DFT results

amorphous HfO$_2$ with 6.7 OH per 100 Å² of surface, reaction [CHO2]* + HfCl4 → Cl* + [CHO2]HfCl3* at a full inhibitor layer of HCOOH (bound by HCOOH + OH* → CHO2* + H2O; 6.7 per nm²), 1.19 nm² surface unit cell, gas-phase pressure of 10 Pa by transition-state theory on r2SCAN+rVV10 (remark: not checked against measurements; from a constrained structure, not a true saddle; one patch of a glass that a learned potential made; the constraint may raise the top; the top lies beyond the product, and no barrier on the way was located; with estimated vibrations) → log10(A / s⁻¹) for the reaction from the adsorbed state at 250 °C 13.1
bare Ru(0001), reaction Ru(cymene)(chd) → Ru(cymene)* + chd* (Ru(cymene)(chd) = (1,3-cyclohexadiene)(p-cymene)ruthenium) at a full inhibitor layer of butanethiol (bound by BuSH → C4H9S* + ½ H2; 5.7 per nm²), 1.57 nm² cell, gas at 10 Pa by transition-state theory on r2SCAN+rVV10 (remark: not checked against measurements; a surface atom is drawn up, over an unknown barrier; from a constrained structure, not a true saddle; its electronic state is in doubt; with estimated vibrations) → log10(A / s⁻¹) for the reaction from the adsorbed state at 250 °C 12.3, decadic logarithm of the rate coefficient in s⁻¹ for reaction out of the adsorbed state at 250 °C -70.0
bare Cu(111) surface, reaction EtOH → C2H5O* + H* (by C-H scission; EtOH = ethanol), 0.88 nm² surface unit cell, gas-phase pressure of 10 Pa by transition-state theory on r2SCAN+rVV10 (remark: this method missed its lab check on sticking probabilities; with estimated vibrations) → log10(A / s⁻¹) for the reaction from the adsorbed state at 250 °C 12.6, decadic logarithm of the rate coefficient in s⁻¹ for reaction out of the adsorbed state at 250 °C 1.3
amorphous SiO$_2$ with 4.1 OH per 100 Å² of surface, reaction O-H* + MoO2Cl2 → O-MoO2Cl* + HCl at a full inhibitor layer of methanesulfonic acid (bound by MeSO3H + OH* → CH3SO3* + H2O; 3.4 per nm²), 1.45 nm² surface unit cell, gas-phase pressure of 10 Pa by transition-state theory on r2SCAN+rVV10 (remark: not checked against measurements; one patch of a glass that a learned potential made; the slab has a lower form; with estimated vibrations) → log10(A / s⁻¹) for the reaction from the adsorbed state at 400 °C 12.4, decadic logarithm of the rate coefficient in s⁻¹ for reaction out of the adsorbed state at 400 °C -3.0
clean (100) surface of TiN, reaction ZnEt2 → ZnEt* + Et* (ZnEt2 = diethylzinc), 1.16 nm² surface unit cell, gas-phase pressure of 10 Pa by transition-state theory on r2SCAN+rVV10 (remark: this method missed its lab check on sticking probabilities; with estimated vibrations) → log10(A / s⁻¹) for the reaction from the adsorbed state at 250 °C 13.6, decadic logarithm of the rate coefficient in s⁻¹ for reaction out of the adsorbed state at 250 °C 0.9
a-Si$_3$N$_4$ surface bearing 4.3 NH$_2$ groups and 4.3 NH groups per nm², reaction N-H* + MoO2Cl2 → N-MoO2Cl* + HCl at a full inhibitor layer of CF3C2H4SH (bound by CF3C2H4SH + NH2* → C3H4SF3* + NH3; 3.4 per nm²), 1.16 nm² surface unit cell, gas-phase pressure of 10 Pa by transition-state theory on r2SCAN+rVV10 (remark: not checked against measurements; an unconfirmed saddle; its edge-sharing tetrahedra may be unusually reactive; one patch of a glass that a learned potential made; the slab has a lower form; with estimated vibrations) → log10(A / s⁻¹) for the reaction from the adsorbed state at 400 °C 12.4, decadic logarithm of the rate coefficient in s⁻¹ for reaction out of the adsorbed state at 400 °C 1.6
bare Mo(110) surface, reaction [C6H12BO2]* + MoCl5 → Cl* + [C6H12BO2]MoCl4* at a full inhibitor layer of pinacolborane (bound by HBpin → BC6H12O2* + ½ H2; 2.6 per nm²), 1.54 nm² surface unit cell, gas-phase pressure of 10 Pa by transition-state theory on r2SCAN+rVV10 (remark: not checked against measurements; each molecule is taken to wait as the bound ion; from a constrained structure, not a true saddle; the adsorbed precursor is ionized, so this holds only at about one per cell; with estimated vibrations) → log10(A / s⁻¹) for the reaction from the adsorbed state at 400 °C 12.0, decadic logarithm of the rate coefficient in s⁻¹ for reaction out of the adsorbed state at 400 °C -14.5
amorphous MoO$_3$, OH coverage 4.1 nm⁻² (native MoOx model), reaction Hf(NO3)4 → Hf(NO3)3* + NO3*, 1.46 nm² surface unit cell, gas-phase pressure of 10 Pa by transition-state theory on r2SCAN+rVV10 (remark: this method missed its lab check on sticking probabilities; a higher saddle may lie on the way; an unconfirmed saddle; an upper limit; one patch of a glass that a learned potential made; with estimated vibrations) → log10(A / s⁻¹) for the reaction from the adsorbed state at 250 °C 14.1, decadic logarithm of the rate coefficient in s⁻¹ for reaction out of the adsorbed state at 250 °C 0.5
OH-terminated wurtzite ZnO(0001) with a bridging hydroxyl density of 5.6 nm⁻², reaction O-H* + SiMe3(NMe2) → O-SiMe3* + HNMe2 (SiMe3(NMe2) = (dimethylamino)trimethylsilane), 1.08 nm² surface unit cell, gas-phase pressure of 10 Pa by transition-state theory on r2SCAN+rVV10 (remark: this method missed its lab check on sticking probabilities; a lower path may exist; includes a rearrangement of the surface; the polar slab has an unscreened field; with estimated vibrations) → log10(A / s⁻¹) for the reaction from the adsorbed state at 250 °C 11.6, decadic logarithm of the rate coefficient in s⁻¹ for reaction out of the adsorbed state at 250 °C 2.5
native copper oxide modeled as Cu$_2$O(100) with 5.6 bridging OH nm⁻², reaction O-H* + MoCp2H2 → O-MoH(C5H5)2* + H2 (MoCp2H2 = bis(cyclopentadienyl)dihydridomolybdenum), 1.43 nm² surface unit cell, gas-phase pressure of 10 Pa by transition-state theory on r2SCAN+rVV10 (remark: this method missed its lab check on sticking probabilities; a higher saddle may lie on the way; an unconfirmed saddle; with estimated vibrations) → log10(A / s⁻¹) for the reaction from the adsorbed state at 250 °C 12.3, decadic logarithm of the rate coefficient in s⁻¹ for reaction out of the adsorbed state at 250 °C -8.4
bare W(110) surface, reaction AlMe2(OiPr) → AlMe(OiPr)* + Me* (AlMe2(OiPr) = isopropoxodimethylaluminium) at a full inhibitor layer of butanethiol (bound by BuSH → C4H9* + S* + ½ H2; 2.7 per nm²), 1.48 nm² surface unit cell, gas-phase pressure of 10 Pa by transition-state theory on r2SCAN+rVV10 (remark: not checked against measurements; from a constrained structure, not a true saddle; the inhibitors move aside, over an unknown barrier; the top may be a constrained point on the way into the layer; with estimated vibrations) → log10(A / s⁻¹) for the reaction from the adsorbed state at 250 °C 13.5, decadic logarithm of the rate coefficient in s⁻¹ for reaction out of the adsorbed state at 250 °C 6.2
amorphous WO3 with 4.1 OH per nm² (a model of tungsten's native oxide), reaction MoOCl4 → MoOCl3* + Cl*, 1.46 nm² cell, gas at 10 Pa by transition-state theory on r2SCAN+rVV10 (remark: this method missed its lab check on sticking probabilities; one patch of a glass that a learned potential made; with estimated vibrations) → log10(A / s⁻¹) for the reaction from the adsorbed state at 250 °C 11.9, decadic logarithm of the rate coefficient in s⁻¹ for reaction out of the adsorbed state at 250 °C 5.6